Simulation summary

Crystal & Space group & System & Method & Remark & Defect formation energy [eV] \\
\hline
Sr2ZrTiO6 & C2/m & neutral O vacancy (4-fold site), 30-atom cell, from the pure elements & HSE06 & doubtful: it includes the strain energy of another functional's geometry & 6.6 \\
VCuGa2 & P4/mmm & neutral Ga-on-vanadium antisite, 32-atom supercell, referenced to the pure elements & LDA & doubtful: it includes the strain energy of another functional's geometry & 2.1 \\
Cd3Zn3SeTe5 & P3m1 & neutral Te-on-Zn antisite (next to 1 Se and 3 Te), 36-atom supercell, referenced to the pure elements & vdW-DF & doubtful: it includes the strain energy of another functional's geometry & 3.1 \\
TiV2WSi8 & P2 & neutral vacancy on the Si sublattice (site 1 of 8), 36-atom supercell, referenced to the pure elements & r2SCAN & - & 1.5 \\
Ti3TaRu4 & P4/mmm & neutral vacancy on the Ta sublattice, 32-atom supercell, referenced to the pure elements & PBEsol & - & 2.1 \\
LiLuPdGe & F-43m & neutral vacancy on the Pd sublattice, 32-atom supercell, referenced to the pure elements & MACE-MPA-0+D3(BJ) (machine-learned potential) & - & 1.9 \\
TiMoGe4 & C2/m & neutral vacancy on the Mo sublattice, 36-atom supercell, referenced to the pure elements & SOGGA & doubtful: it includes the strain energy of another functional's geometry & 3.2 \\
Y8C4Bi & C2/m & neutral vacancy on the C sublattice (site 2 of 2), 26-atom supercell, referenced to the pure elements & r2SCAN & - & 1.7 \\
ZrCu7Al5 & C2 & neutral Cu-on-Al antisite (next to 4 Al, 6 Cu and 2 Zr), 26-atom supercell, referenced to the pure elements & PBEsol & - & 0.7 \\
Sc6GeAs2Te3 & P-1 & neutral Ge-on-Sc antisite (next to 2 As, 1 Ge and 3 Te), 36-atom cell, from the pure elements & PBEsol & - & 2.7 \\
Zr8ZnN4 & P-1 & neutral vacancy on the N sublattice, 26-atom supercell, referenced to the pure elements & r2SCAN & - & 4.2 \\
RbKMgH4 & I4mm & neutral Rb-on-K antisite, 63-atom cell, from the pure elements & r2SCAN & - & 0.1 \\
Ca2ZnGa7 & P-4m2 & neutral interstitial C, 30-atom supercell, referenced to the pure elements & HSE06 & doubtful: it includes the strain energy of another functional's geometry & 3.0 \\
CdZn3S3Se & P3m1 & neutral S vacancy (site 3 of 6), 48-atom cell, from the pure elements & r2SCAN+D4 & - & 3.9 \\
ordered ZnIn1.5Al0.5O4 & R-3m & neutral Al-on-In antisite, 28-atom supercell, referenced to the pure elements & r2SCAN+D3(BJ)-ATM & - & -3.5 \\
MgCo6SbAs3 & P-6m2 & neutral Sb-on-Co antisite (4-fold site), 33-atom cell, from the pure elements & r2SCAN+rVV10 & doubtful: it includes the strain energy of another functional's geometry & 3.3 \\
Mg3Cd3S4Te2 & Pm & neutral Cd-on-Mg antisite (site 1 of 3), 48-atom supercell, referenced to the pure elements & PBEsol & - & 1.3 \\
IrIn8O8 & I4/mmm & neutral Ir-on-In antisite (site 1 of 2), 34-atom supercell, referenced to the pure elements & r2SCAN & doubtful & 4.5 \\
La5CSe4 & I4 & neutral La interstitial, 40-atom cell, from the pure elements & r2SCAN+SOC & doubtful: it includes the strain energy of another functional's geometry & 3.1 \\
La2AsSe & Pmmn & neutral vacancy on the As sublattice, 32-atom supercell, referenced to the pure elements & r2SCAN & - & 4.5 \\
MgHg3Zn2S6 & Cm & neutral S vacancy (next to 3 Hg and 1 Zn), 36-atom cell, from the pure elements & HSE06 & - & 1.8 \\
LaF2I & R-3m & neutral vacancy on the F sublattice (6-fold site), 32-atom supercell, referenced to the pure elements & LDA & doubtful: it includes the strain energy of another functional's geometry & 6.5 \\
ordered Ge0.5Si0.5O2 & P2_1/c & neutral vacancy on the O sublattice (next to 1 Ge and 2 Si), 36-atom supercell, referenced to the pure elements & rSCAN & doubtful: it includes the strain energy of another functional's geometry & 5.8 \\
Nb10Ge7 & P-31m & neutral vacancy on the Nb sublattice (site 3 of 3), supercell size: 34 atoms, chemical potential limit: Nb-rich & PBEsol & - & 1.7 \\
NbMo5PtAg & Pmm2 & neutral Mo-on-Nb antisite, 32-atom supercell, referenced to the pure elements & HSE06 & doubtful: it includes the strain energy of another functional's geometry & 0.5 \\
Zr4InGeN2 & P-6m2 & neutral vacancy on the In sublattice, 32-atom supercell, referenced to the pure elements & MACE-MPA-0 (machine-learned potential) & - & 1.9 \\
BaPt2As2 & I4/mmm & neutral vacancy on the Pt sublattice (4-fold site), 30-atom supercell, referenced to the pure elements & vdW-DF3-opt2 & doubtful: it includes the strain energy of another functional's geometry & 0.1 \\
ordered AlAs0.2Sb0.8 & I-4 & neutral interstitial H, 40-atom supercell, referenced to the pure elements & r2SCAN & - & 1.8 \\
TiWP2 & P-3m1 & neutral Ti interstitial, 36-atom cell, from the pure elements & r2SCAN & - & 3.2 \\
Ba4Bi2O & P21/m & neutral Cu interstitial, 28-atom cell, from the pure elements & HSE06 & doubtful: it includes the strain energy of another functional's geometry & 1.2 \\
ordered MgRh2Sn0.5Ge0.5 & P4/mmm & neutral Ge-on-Mg antisite (14-fold site), 32-atom supercell, referenced to the pure elements & MACE-MPA-0 (machine-learned potential) & - & 1.0 \\
Ga2AlP3 & Cm & neutral Al interstitial, 36-atom cell, from the pure elements & MS1 & doubtful: it includes the strain energy of another functional's geometry & 4.7 \\